Relaxed structures from a DFT study of Ru substituting for Ti at the coincidence interface of C54 TiSi2(001) with two sheets of graphene

They can include metastable forms and reference structures, such as a clean host or a free molecule. Learned potentials proposed many of the starting structures, and made any amorphous part.

A slab (C48RuSi42Ti20), relaxed in r2SCAN+rVV10 with the first 33 atoms held:
111
Lattice="7.103 4.1253 0 -7.1453 4.1253 0 0 0 32.85" pbc="T T F"
C 0.373 1.12 9.804
C -0.817 1.809 9.791
C 1.558 1.809 9.846
C -0.826 3.184 9.804
C 1.55 3.184 9.85
C 3.924 3.184 9.816
C -2.015 3.872 9.819
C 0.36 3.873 9.82
C 2.735 3.872 9.849
C 5.109 3.873 9.774
C -2.023 5.246 9.799
C 0.351 5.247 9.805
C 5.1 5.247 9.793
C -3.213 5.934 9.832
C -0.837 5.934 9.768
C -0.845 7.309 9.757
C 0.34 7.997 9.791
C -3.199 3.184 9.867
C -4.39 3.873 9.879
C -4.398 5.246 9.863
C 2.726 5.246 9.866
C 1.536 5.935 9.852
C 3.912 5.934 9.851
C 1.527 7.309 9.851
Ti 0.351 2.51 13.166
Si -1.908 3.836 13.214
Si 2.838 3.839 13.213
Si -4.543 5.298 13.215
Si 0.211 5.307 13.21
Si 4.976 5.291 13.208
Ti -2.051 6.631 13.166
Ti 2.7 6.632 13.16
Si 0.426 7.975 13.204
C 0.316 1.155 6.488
C -2.067 2.529 6.494
C 0.307 2.529 6.492
C 2.682 2.529 6.506
C -3.257 3.218 6.51
C -0.882 3.218 6.488
C 1.492 3.218 6.504
C 3.867 3.218 6.494
C -5.64 4.592 6.503
C -3.265 4.592 6.506
C -0.891 4.592 6.483
C 1.484 4.592 6.503
C 3.859 4.592 6.497
C 6.233 4.592 6.475
C -4.455 5.28 6.51
C -2.08 5.28 6.487
C 0.294 5.28 6.487
C 2.669 5.28 6.51
C 5.044 5.28 6.486
C -2.089 6.654 6.479
C 0.286 6.654 6.483
C 2.661 6.654 6.514
C -0.904 7.343 6.471
C 1.471 7.343 6.503
Si 1.552 1.841 15.323
Si -0.86 3.171 15.322
Si 3.891 3.175 15.323
Ti -3.225 4.568 15.276
Ti 1.523 4.571 15.28
Ti 6.272 4.568 15.281
Si -0.842 5.965 15.321
Si 3.911 5.964 15.316
Si 1.488 7.3 15.316
Si -0.798 1.826 17.439
Si -3.256 3.185 17.442
Si 1.499 3.189 17.45
Ti -5.596 4.569 17.444
Ti -0.85 4.568 17.439
Ti 3.898 4.572 17.446
Si -3.197 5.951 17.447
Si -0.897 7.309 17.445
Si 1.556 5.957 17.451
Si 0.323 1.117 19.559
Ti -2.02 2.509 19.556
Ti 2.725 2.507 19.571
Si -4.374 3.894 19.57
Si 0.374 3.906 19.559
Si 5.127 3.894 19.558
Si -2.076 5.227 19.558
Si 2.666 5.241 19.576
Ti 0.317 6.626 19.574
Ti 0.378 2.514 21.67
Si -6.724 3.926 21.688
Si -1.995 3.889 21.688
Si 2.788 3.919 21.724
Si -4.455 5.215 21.693
Si 0.303 5.242 21.718
Si 4.996 5.224 21.676
Ti -2.059 6.626 21.674
Ti 2.693 6.633 21.712
Ru 6.214 4.561 23.653
Si -3.2 1.884 23.833
Si 1.602 1.868 23.833
Si -0.849 3.095 23.797
Si -0.832 5.969 23.847
Si 1.504 7.336 23.825
Si 3.947 3.192 23.882
Ti -3.197 4.585 23.853
Ti 1.513 4.554 23.897
Si 3.35 4.661 25.819
Ti -0.942 4.419 25.894
Si 0.9 6.199 25.88
Si -0.841 1.714 25.951
Si 1.293 3.014 25.975
Ti 5.678 3.322 25.994
Ti -5.616 4.564 25.96
Si -3.303 3.199 26.078
Si -3.293 5.616 26.323

A slab (C48RuSi42Ti20), relaxed in r2SCAN+rVV10 with the first 33 atoms held:
111
Lattice="7.103 4.1253 0 -7.1453 4.1253 0 0 0 32.85" pbc="T T F"
C 0.373 1.12 9.804
C -0.817 1.809 9.791
C 1.558 1.809 9.846
C -0.826 3.184 9.804
C 1.55 3.184 9.85
C 3.924 3.184 9.816
C -2.015 3.872 9.819
C 0.36 3.873 9.82
C 2.735 3.872 9.849
C 5.109 3.873 9.774
C -2.023 5.246 9.799
C 0.351 5.247 9.805
C 5.1 5.247 9.793
C -3.213 5.934 9.832
C -0.837 5.934 9.768
C -0.845 7.309 9.757
C 0.34 7.997 9.791
C -3.199 3.184 9.867
C -4.39 3.873 9.879
C -4.398 5.246 9.863
C 2.726 5.246 9.866
C 1.536 5.935 9.852
C 3.912 5.934 9.851
C 1.527 7.309 9.851
Ti 0.351 2.51 13.166
Si -1.908 3.836 13.214
Si 2.838 3.839 13.213
Si -4.543 5.298 13.215
Si 0.211 5.307 13.21
Si 4.976 5.291 13.208
Ti -2.051 6.631 13.166
Ti 2.7 6.632 13.16
Si 0.426 7.975 13.204
C 0.284 1.186 6.485
C -2.099 2.561 6.491
C 0.276 2.561 6.489
C 2.65 2.561 6.5
C -3.289 3.249 6.504
C -0.914 3.249 6.485
C 1.461 3.249 6.498
C 3.835 3.249 6.49
C -5.672 4.623 6.497
C -3.297 4.623 6.5
C -0.922 4.623 6.48
C 1.452 4.623 6.497
C 3.827 4.623 6.493
C 6.202 4.623 6.474
C -4.487 5.312 6.504
C -2.112 5.312 6.484
C 0.263 5.312 6.483
C 2.637 5.312 6.503
C 5.012 5.312 6.483
C -2.12 6.686 6.477
C 0.255 6.686 6.479
C 2.629 6.686 6.507
C -0.935 7.374 6.47
C 1.439 7.374 6.497
Si 1.551 1.84 15.322
Si -0.86 3.17 15.322
Si 3.888 3.171 15.322
Ti -3.228 4.567 15.275
Ti 1.522 4.57 15.277
Ti 6.271 4.565 15.286
Si -0.842 5.964 15.323
Si 3.907 5.962 15.315
Si 1.488 7.298 15.316
Si -0.805 1.823 17.448
Si -3.26 3.183 17.438
Si 1.486 3.186 17.449
Ti -5.605 4.569 17.439
Ti -0.855 4.566 17.445
Ti 3.895 4.567 17.441
Si -3.2 5.948 17.447
Si 1.552 5.954 17.449
Si -0.902 7.307 17.452
Si 0.318 1.112 19.566
Ti -2.035 2.505 19.558
Ti 2.715 2.509 19.566
Si -4.386 3.897 19.553
Si 0.368 3.902 19.582
Si 5.117 3.896 19.562
Si -2.078 5.232 19.572
Si 2.669 5.221 19.569
Ti 0.321 6.621 19.58
Ti 0.346 2.5 21.699
Si -6.746 3.898 21.687
Si -1.989 3.899 21.69
Si 2.754 3.906 21.741
Si -4.434 5.235 21.681
Si 0.302 5.229 21.742
Si 5.023 5.218 21.675
Ti -2.043 6.629 21.697
Ti 2.689 6.629 21.666
Si -3.175 1.94 23.766
Si 1.588 1.855 23.815
Si -5.56 3.228 23.801
Ti -3.227 4.561 23.829
Ti 6.262 4.551 23.817
Si -0.875 3.085 23.871
Si 3.946 3.078 23.904
Ti 1.531 4.587 23.948
Si -0.91 5.955 23.891
Si 3.592 4.74 25.727
Si 1.344 3.005 25.933
Si 0.687 6.392 25.859
Ru 5.644 3.459 25.957
Ti -0.913 4.457 25.964
Ti -5.576 4.617 25.959
Si -0.869 1.756 26.074
Si -3.316 3.284 26.079
Si -3.152 5.756 26.211
